Simulation summary

r²SCAN+rVV10 run on AbA-BcB-CaC-stacked MoS2/WS2/MoS2 heterotrilayer (bottom layer first), site letters run upward, cations lowercase and anions uppercase, layers constrained to equal in-plane lattice constants (remark: not checked against measurements) finished: share of the conduction band minimum on layer 2 from the bottom = 0.00 %, share of the conduction band minimum on layer 3 from the bottom = 0.00 %
rev-vdW-DF2 with spin-orbit coupling run on 3-monolayer-thick MoSe2 film stacked AbA/BcB/AbA, site letters run upward through the stack, cations lowercase and anions uppercase (remark: not checked against measurements) finished: share of the conduction band minimum on layer 2 from the bottom = 42 %, share of the conduction band minimum on layer 3 from the bottom = 29 %
r²SCAN+rVV10 run on MoSe2/WSe2/WSe2 trilayer with AbA CaC AcA stacking (bottom to top), site letters run upward, cations lowercase and anions uppercase, layers constrained to equal in-plane lattice constants (remark: not checked against measurements) finished: share of the conduction band minimum on layer 2 from the bottom = 0.00 %, share of the conduction band minimum on layer 3 from the bottom = 0.00 %